- trigonal Nb1 S1 Se1 (P-3m1), P-3m1 order with 15% unlike pairs: LDA (remark: doubtful: it includes the strain energy of another functional's geometry) energy difference ΔE with respect to the P-6m2 arrangement having 30% dissimilar-atom pairs 1.180 meV per atom
- hexagonal ordered GaTe0.5Se0.5 (P-6m2), P-6m2 order with 35% unlike pairs: PET-MAD-S 1.6+D3(BJ) (machine-learned potential) energy difference ΔE with respect to the P-6m2 arrangement having 30% dissimilar-atom pairs 1.288 meV per atom
- hexagonal P1 Sb1 Sc1 Ta1 (P-6m2), P-6m2 order with 5% unlike pairs: MACE-MPA-0 (machine-learned potential) energy difference ΔE with respect to the P-6m2 arrangement having 30% dissimilar-atom pairs 8.050 meV per atom
- MoSSe (P-3m1), P-3m1 order with 10% unlike pairs: GFN1-xTB (tight binding) (remark: doubtful: it relaxed to a cell whose proportions differ from the given one's by over 8%) energy difference ΔE with respect to the P-6m2 arrangement having 30% dissimilar-atom pairs 24.99 meV per atom
- NbSTe (P-6m2), P-6m2 order with 5% unlike pairs: r²SCAN (remark: doubtful: it includes the strain energy of another functional's geometry) energy difference ΔE with respect to the P-6m2 arrangement having 30% dissimilar-atom pairs -16.46 meV per atom
- hexagonal I1 P1 Ta1 (P-6m2), P-6m2 order with 5% unlike pairs: PET-MAD-S 1.6 (machine-learned potential) (remark: doubtful: it includes the strain energy of another functional's geometry) energy difference ΔE with respect to the P-6m2 arrangement having 30% dissimilar-atom pairs -95.95 meV per atom
- hexagonal S1 Se1 W1 (P-6m2), P-6m2 order with 5% unlike pairs: PBE+D3(BJ) energy difference ΔE with respect to the P-6m2 arrangement having 30% dissimilar-atom pairs -0.956 meV per atom